DFT results

| Formula | Symmetry | System | Functional | Remark | Result |
|---|---|---|---|---|---|
| Cu2InO4Sc | P-3m1 | (11-20) surface plane, 4.8 Å thick | WC | - | ionisation energy 4.2 eV |
| AsAuClLi | Pmmn | (010) surface plane, 7.1 Å thick | SevenNet-l3i5 (machine-learned potential) | - | surface formation energy 0.3 J m⁻² |
| V2B3 | Cmcm | (001) surface, 10.4 Å film | r²SCAN | - | density of states within about 0.2 eV of the Fermi energy 0.420 states/eV per atom |
| SSeTe4Zn6 | C2 | - | PET-MAD-S 1.6 (machine-learned potential) | - | G_VRH 25.51 GPa; Young's modulus E in the Hill approximation 65.81 GPa; Γ-point frequency of the computational cell's topmost phonon branch 271.8 cm⁻¹; Zn3SeTe2–Zn3STe2 mixing energy (C222 endmembers as reference) 0.285 meV atom⁻¹ |
| AlCu3In2O6 | C2/m | (100) surface plane, 5.1 Å thick | GGA-PBEsol | - | conduction band minimum below the vacuum level 4.4 eV |
| Cu2LiNi | P4/mmm | Mg dopant on a Li site, substituted fraction x = 1/8 | LDA | - | density of states within about 0.4 eV of the Fermi energy 0.430 states/eV per atom |
| Ga3InSe4 | P3m1 | Te dopant on a Se site (site 4 of 4), substituted fraction x = 1/16 | SevenNet-l3i5 (machine-learned potential) | doubtful: it includes the strain energy of another functional's geometry | energy of substitution 0.5 eV |
| Cd2Zn3S4Te | R3m | (11-20) surface, 8.1 Å film | GGA-PBE | - | ⟨d_NN⟩ 2.393 Å; slab thickness d between the centres of the outermost atoms 7.636 Å; minimum interatomic distance 2.276 Å |
| GePdPt3Si3 | Pm | - | RPBE | - | density of states within about 0.4 eV of the Fermi energy 0.253 states/eV per atom |
| CdMgO4Zn2 | Pm | F dopant on an O site (next to 1 Cd, 2 Mg and 1 Zn), x_F = 6.25% | GGA-PBE | - | lattice parameter a 4.765 Å; lattice parameter b 3.354 Å; length of lattice vector c 6.769 Å; ⟨d⟩ from the doped site to its 4 NNs 2.242 Å; relative variation of the volume per atom 1.600 % |
| AuCuSn2 | P-3m1 | (10-10) surface plane, 11.2 Å thick | rev-vdW-DF2 | doubtful: it includes the strain energy of another functional's geometry | surface formation energy 0.8 J m⁻² |
| In3NaP4Sr | P-43m | neutral vacancy on the In sublattice, 36-atom simulation cell | GGA-PBE | - | total spin magnetic moment of the cell 3.001 μB; maximum atom-resolved spin moment 0.192 μB |
| C49 HfSi2 | Cmcm | - | PET-MAD-S 1.6 (machine-learned potential) | - | formation energy from the elements -0.6 eV/atom |
| IrRu2 | Immm | (100) surface plane, 8.1 Å thick | RPBE | - | electron work function 3.9 eV |
| Cu3Sn | P63/mmc | Cd dopant on a Sn site, substituted fraction x = 1/6 | r²SCAN | - | density of states within about 0.4 eV of the Fermi energy 0.275 states/eV per atom |
| CrO4Sr | P21/c | Ba dopant on a Sr site, substituted fraction x = 1/4 | GGA-PBEsol | - | energy of substitution 0.0 eV |